DFT results

When a substitutional Co impurity at the Ni site in SrCuNiP2 (space group I-4m2) (sublattice concentration 1/5) is calculated with r2SCAN meta-GGA, the unit cell dimension a is 4.031 Å, the unit-cell edge length c is 9.770 Å, the mean dopant–neighbour distance over the 4 closest atoms is 2.286 Å and the relative change in mean atomic volume is 0.287 %.
We ran HSE06 hybrid DFT on the (110) surface plane of Sr2PdCuAs4 (space group Amm2) (7.9 Å slab) (remark: doubtful: it includes the strain energy of another functional's geometry) and found that its surface energy is 0.67 J/m².
We ran HISS+SOC on a sheet of YHBrI (space group P-3m1) (3 layers) and found that its CBM effective mass is 1.13 m_e.
When a neutral P-on-Ga antisite (site 3 of 3) in InGa5P6 (space group Pmm2) (24-atom cell) is calculated with TM (remark: doubtful), the net spin magnetisation per cell is 0.113 μB and the largest on-site spin moment is 0.012 μB.
When the (10-10) surface of Mn3Sn (space group P63/mmc) (4.6 Å film) is calculated with r2SCAN meta-GGA (remark: doubtful), the work function φ is 4.20 eV.
We ran optPBE-vdW on Ta substituting for Ti in TiRhPdCu (space group Pmmm) (1 in 8) and found that its density of states within about 0.4 eV of the Fermi energy is 0.570 states/eV per atom.
When a neutral vacancy on the vanadium sublattice in V2Te3 (space group R-3c) (30-atom simulation cell, Te-rich chemical potentials) is calculated with SCAN+rVV10 (remark: doubtful: it includes the strain energy of another functional's geometry), the formation enthalpy is 0.90 eV.
We ran PET-OMat-S (machine-learned potential) on HfSb3 (space group Cmcm) and found that its bulk modulus B0 is 82 GPa.
When P substituting for O (site 4 of 4) in TiVO4 (space group P21/m) (1 in 16) is calculated with HSE06 hybrid DFT, the theoretical gap between the highest occupied and lowest unoccupied levels is 2.087 eV, the net spin magnetisation per cell is 3 μB and the largest on-site spin moment is 1.015 μB.
When Fe substituting for Pd in a sheet of PdGeS3 (1 in 4) is calculated with r2SCAN meta-GGA (remark: doubtful), the net spin magnetisation per cell is 4 μB and the largest on-site spin moment is 3.390 μB.
When a neutral Rh-on-P antisite (9-fold site) in TaRhP (space group P31m) (27-atom cell, from the pure elements) is calculated with HSE06 hybrid DFT (remark: doubtful: it includes the strain energy of another functional's geometry), the formation enthalpy is 1.83 eV.
We ran SevenNet-0 (machine-learned potential) on a substitutional Sn impurity at the As site in BaLaNi2As2 (space group P-3m1) (sublattice concentration 1/8) and found that its substitution energy E_sub is 1.29 eV.
When β-cristobalite silicon dioxide (space group I-42d) is calculated with GGA-PBEsol, the absorption edge at α = 10 μm⁻¹ is 7.680 eV, the spectral reflectance at 589 nm is 4.264 %, the refractive index at a wavelength of 589 nm is 1.520, the k at 589 nm is 0.000, the refractive index at a wavelength of 193 nm is 1.701 and the k at 193 nm is 0.002. As measured, SiO2 (quartz) has a refractive index of 1.544 (white light).
We ran GGA-PBEsol on LiSr4B3N6 (space group Im-3m) and found that its theoretical largest Eg near the Fermi energy is 2.051 eV and its theoretical gap between the highest occupied and lowest unoccupied levels is 2.051 eV.
When a neutral vacancy on the Pt sublattice (next to 6 Mg and 6 Pt) in MgPt2 (space group I41/amd) (24 atoms per supercell) is calculated with HISS, the density of states within about 0.4 eV of the Fermi energy is 0.297 states/eV per atom.
We ran BEEF-vdW on a substitutional As impurity at the Te site in In2TeSe (space group P-6m2) (doped with 12.5% arsenic) (remark: doubtful) and found that its net spin magnetisation per cell is 0.331 μB and its largest on-site spin moment is 0.030 μB.